- Co on the Si site at the (112)[1-10] symmetric tilt grain boundary in C11b MoSi2, one solute atom per 0.82 nm²: RPBE (remark: not checked against measurements; the solute relaxes over 1 Å off that site) energy change on moving the solute from a substitutional site in bulk MoSi2 to the most stable segregation site -1.25 eV